Calculated properties

1. orthorhombic Sn2 Y1 in Fddd: HISS near-Fermi-level density of states (DOS, window half-width ≈ 0.4 eV) 0.388 states/eV per atom
2. HfZr4Zn3 in P4/mmm, Ta substituting for Zr (next to 4 Hf, 4 Zn and 4 Zr), 1 in 16: HSE03 (remark: doubtful: the cell may not be fully relaxed) near-Fermi-level density of states (DOS, window half-width ≈ 0.4 eV) 0.677 states/eV per atom